C2H12F6N6Ti (space group C2/m), +2.4% biaxial strain in the (001) plane | GW (G0W0 from r2SCAN) | computed band gap 7.3 eV
Mn2IrCo2PdGa2 (space group P-4m2), +1.2% biaxial strain in the (001) plane | BEEF-vdW | computed band gap 0.0 eV
HfZrPt2AlBi (space group I-4), +1% uniaxial strain along [001] | r2SCAN | computed band gap 1.0 eV
Sn6NO (space group R-3), on the lattice of V6NO | HSE06 | computed band gap 0.0 eV
W2PtAl3 (space group R-3m), on the lattice of Ta2PtAl3 | r2SCAN+SOC | computed band gap 0.0 eV
ordered Hg0.75Zn0.25S0.5Se0.5 (space group Cmm2), -1% uniaxial strain along [100] | r2SCAN (remark: doubtful: the gap is so narrow that the bands may be crossed or inverted) | computed band gap 0.1 eV
GeClF3 (space group Cmc21), at 3 GPa | HSE06+D3 | computed band gap 6.2 eV
L21 Ni2CuSn, -2% biaxial strain in the (111) plane | PBEsol+DMFT | computed band gap 0.0 eV
CsRb3Cu2Sn2 (space group Pm), -0.5% biaxial strain in the (010) plane | HSE06 | computed band gap 0.0 eV
Ti8MnWCo2 (space group C2/m), +4.5% shear strain between [100] and [010] | HSE06 | computed band gap 0.0 eV
ordered Ta0.5Nb0.5W0.5Mo0.5 (space group P-43m) | HSE12s | computed band gap 0.0 eV
PbGeIn2F10 (space group C2) | HSE06 | computed band gap 4.6 eV
Ba3SSe2 (space group P-3m1), +1% biaxial strain in the (11-20) plane | LDA | computed band gap 1.7 eV
CoPtNiSi3 (space group Pmm2), -2.4% uniaxial strain along [100] | HSE06 | computed band gap 0.0 eV
RuAgF6 (space group P-31c) | r2SCANh | computed band gap 1.6 eV
Cd3SbI3 (space group Pm) | r2SCAN | computed band gap 1.2 eV
FePdMn2N (space group P4/mmm) | LDA | computed band gap 0.0 eV
Ba2Pd6SiAs (space group R-3m) | HSE06 | computed band gap 0.0 eV
anhydrous phase B (Mg14Si5O24), -1% biaxial strain in the (001) plane | HISS | computed band gap 8.1 eV
TiMoReS6 (space group P3m1), on the lattice of TiMoReSe6 | HSE06 | computed band gap 0.0 eV
L12 Fe3Ga (space group Pm-3m), +0.75% uniaxial strain along [111] | PBEsol+DMFT | computed band gap 0.0 eV
CuCr2Se4 (space group Fd-3m) | HSE06 | computed band gap 0.0 eV; vs experimental value: band gap 0 eV (spinel, metallic, no gap)
Co3GaAl2 (space group P4/mmm) | PBEsol+DMFT | computed band gap 0.0 eV
Cs2NaCoC6N6 (space group Fm-3m) | WC | computed band gap 4.3 eV
In3Te (space group Imm2) | PBEsol | computed band gap 0.0 eV
ordered LiSn0.5Ge0.5O2 (space group Cm) | PBE0 | computed band gap 4.5 eV
ordered Nb3Al0.5Ga0.5 (space group Pm-3) | LDA | computed band gap 0.0 eV
MgGa2GeO6 (space group R3) | HSE06 | computed band gap 4.9 eV
SrTiIrAl (space group F-43m) | B1WC | computed band gap 1.1 eV
ordered TiSi0.5Ge0.5O4 (space group I-4m2) | HSE06 | computed band gap 4.4 eV
KLiCdO2 (space group C2/m) | r2SCAN | computed band gap 1.7 eV
IrCr2SbO8 (space group Cmmm), +1.5% uniaxial strain along [001], other dimensions held | PBEsol | computed band gap 0.0 eV